Computed values

compound, symmetry, functional, incompressibility [GPa]
ZrTiPd₂Si₂ (zirconium titanium palladium silicide), P-4m2, SevenNet-l3i5 (machine-learned potential), 137
LaLuSi₂ (lanthanum lutetium silicide), Amm2, PBEsol, 84